Calculated properties

Formula; Symmetry; System; Method; Remark; Result
(101) face of α-cristobalite (SiO2) bearing 4.9 single silanols (≡Si–OH) per square nanometre; -; reaction O-H* + SiHMe3 → O-SiMe3* + H2 (first ligand exchange), cell area 1.63 nm²; transition-state theory on HSE06-D3(BJ)//r2SCAN+rVV10 with a CCSD(T) cluster correction; r2SCAN+rVV10 missed its lab check on barriers; "log10(k/s⁻¹) from the adsorbed state at 300 °C -3.3; log10(k/s⁻¹) from the adsorbed state at 400 °C -1.1"
single hydrogen atom substituted into the ruthenium lattice 3.0 Å beneath the (10-10) face; -; H relaxed to one side of the vacancy, including the energy of vacancy formation; BEEF-vdW on rescaled rev-vdW-DF2 geometries; the same calculation in rev-vdW-DF2 missed its lab check on pure metals; "E_subst(H_Ru) relative to ½ H2(g) and Ru(s) 2.60 eV; E_seg (vs. equivalent site 4.6 Å deep, negative when this site is preferred) -0.03 eV"
diffusive transport of magnesium along the Σ3[1-10](112) symmetric tilt GB in aluminum (fcc); -; -; DFT (r2SCAN); this method missed its lab check; "Em of the Mg–vacancy complex on Al sites, ∥ [1-10] 0.44 eV; Em of the Mg–vacancy complex on Al sites, ∥ [11-1] 0.77 eV; migration energy of the Mg interstitial or interstitialcy along [11-1] 0.98 eV"
Ge on Si's site near the interface of HfO2/SiO2 on Si(001); -; 1.2 Å into the amorphous SiO2 from interface 2, the first interface of SiO2 with HfO2, at a site bonded to 4 O; DFT (r2SCAN); "one site in one model; includes a wider rearrangement of the stack; the same calculation in HSE06 missed its lab check"; 0/-2 CTL with respect to the VBM of Si 0.38 eV
aqueous conversion of [Zn(C2H6O7P2)(H2O)4] (octahedral, singlet, ligand bound by 2 phosphoryl O, protonated at alcohol O and phosphoryl O ×2) to [Zn(C2H6O7P2)(H2O)3] (trigonal bipyramidal, singlet, ligand bound by 2 phosphoryl O, protonated at alcohol O and phosphoryl O ×2); -; "balanced by liquid water; ligand, in any protonation state: 1-hydroxyethane-1,1-diphosphonate"; ωB97M-V/SMD//B3LYP-D4 with no outer waters; not checked against measurements; standard Gibbs free energy change at 25 °C 9.3 kJ mol⁻¹
Pd_2 on Si(111):CH3, one CH3 per outermost Si atom; -; putative global minimum, unreacted with the surface; r2SCAN+rVV10; "this method missed its lab check; an atom lies within the surface; the lowest form lies wholly beneath the top layer; a much lower form may have been missed; rests on an intact structure that is metastable against reacting with the surface; a lower structure may have been missed; this method wrongly makes the bulk metal magnetic; the heaped form may be barely stable, or a saddle; the flat form isn't level"; excess energy per atom relative to the bulk metal 0.83 eV
V_O+H complex in a-InSnO with In:Sn = 9:1; -; over 8 sampled electron-trap-capable sites, EC − EF = 0 eV; hybrid DFT (HSE06); "a learned potential made the glass; not checked against measurements"; site fraction with stable q = +1 100 %
the reaction (CH3)2NNH2* → N(CH3)2* + NH2* on Mo(110) precovered with 3.6 PF3 per nm²; -; 1.12 nm² cell; r2SCAN+rVV10//rev-vdW-DF2; the same calculation in rev-vdW-DF2 missed its lab check on clean surfaces' barriers; "forward activation barrier from the adsorbed reactant 0.57 eV; transition-state energy relative to that on the clean surface, both referenced to the gas phase -0.31 eV"
amorphous GaZnO_x (Ga/Zn = 5/1); -; "O atom (of a hydroxyl; neighbours Ga at 1.87 Å (which has 4 O), Ga at 1.91 Å (4 O); H at 1.009 Å; 1.01 Å from the defect) at interstitial H (charge +1; as a hydroxyl; nearest metals Ga at 2.4 Å, Ga at 2.5 Å, Ga at 2.5 Å, Zn at 3.0 Å and Ga at 3.1 Å)"; r2SCAN with half a core hole; "such values missed their lab check; a learned potential made the glass"; "shift in the O K-edge absorption threshold with respect to the same atom without the defect 2.22 eV; O K-edge XAS spectral centroid relative to that of the same atom in the absence of the defect 1.57 eV"
polar orthorhombic (Pca21) Hf0.5Zr0.5O2 with Y on 6.25% of the cation sites and H on 3.12% of the anion sites; -; stress-free, one quasi-random Hf15Zr15Y2O62H2 cell; DFT (LDA); not checked against measurements; "a-axis lattice constant 5.203 angstrom; lattice constant b 5.010 angstrom; c lattice parameter 5.034 angstrom"
thermal ALD of CuAl on Al/Cu-terminated η2-CuAl(001) (axes b < c < a) from Cu(hfac)(cod), then Al(CH3CH(CH2)CH3)3; -; doses: 10 Pa for 2 s then 100 Pa for 10 s, with 5 s purges, cod: 1,5-cyclooctadiene, hfac: hexafluoroacetylacetonate; a mean-field microkinetic model on rev-vdW-DF2 (worse than guessing on published processes); "this model missed its lab check; the precursor already loosens a ligand as it lands; the model has no sink for the precursor's carbon, so any that stays limits growth; saturation is unsure, as dense layers rebuild the surface; no growth of CuAl, with solid Al2O3 favoured; that may be false, as this functional puts deposition too far uphill; the co-reactant alone keeps depositing its own metal"; "net Al gain per ALD cycle at a substrate temperature of 100 °C 0.00 atoms/nm²; net Cu gain per ALD cycle at a substrate temperature of 100 °C 0.00 atoms/nm²; net Al gain per ALD cycle at a substrate temperature of 200 °C 0.00 atoms/nm²; net Cu gain per ALD cycle at a substrate temperature of 200 °C 0.00 atoms/nm²"
amorphous InGaO_x (In/Ga = 1/5); -; "O atom (neighbours Ga at 1.86 Å (which has 5 O), Ga at 1.89 Å (3 O), In at 2.11 Å (5 O); 2.44 Å from the defect) at an O vacancy (charge 0; the missing O was bonded to 3 Ga; nearest metals Ga at 1.4 Å, Ga at 1.6 Å, Ga at 2.8 Å, Ga at 3.2 Å and Ga at 3.4 Å), convolved with a 1 eV broadening function, energies calibrated on the observed peak of ZnO"; LAK with a full core hole on r2SCAN geometries; "not checked against measurements; a learned potential made the glass"; "peak absorption cross section at the oxygen K edge (1st peak out of 2) 1.12 Mb; oxygen K-edge photoabsorption cross section at peak 2 of 2 0.67 Mb"
amorphous InZnO_x (In/Zn = 1/1); -; "O atom (neighbours Zn at 1.93 Å (which has 4 O), Zn at 2.04 Å (4 O), In at 2.21 Å (5 O), In at 2.47 Å (6 O); 2.46 Å from the defect) at an O vacancy (charge 0; the missing O was bonded to 2 In and 2 Zn; nearest metals Zn at 1.7 Å, In at 1.8 Å, In at 2.1 Å, Zn at 2.3 Å and Zn at 3.0 Å)"; LAK on r2SCAN geometries; "such values missed their lab check; a learned potential made the glass"; "oxygen-17 quadrupolar coupling C_Q -2.06 MHz; quadrupole asymmetry parameter η 0.25"
bulk LaCl3; P63/m; etch reaction LaCl3(s) + 2 C2H6(g) → LaCl(C2H5)2(g) + 2 HCl(g); HSE06-D3(BJ)//r2SCAN+rVV10; only r2SCAN+rVV10 has a lab check's verdict; net reaction energy per atom removed 8.92 eV
TaN; P-62m, #189; ε polymorph, pulled along [0001] with the five other stress components held at zero; DFT-PBEsol; -; "true stress in tension at 15% strain 57.1 GPa; true stress in tension at 17.5% strain 62.1 GPa"
clean rutile TiO2(110); -; ordered monolayer of the amine C18H39N (R-NH2 → RNH2*, R = octadecyl), packing density 3.49 molecules/nm², 2 per supercell; rev-vdW-DF2; "this kind of calculation missed its lab check; sensitive to the slab's thickness"; molecular layer thickness, taken as the vertical distance from the uncoated surface's top atom to the layer's top atom, H not counted 14.5 angstrom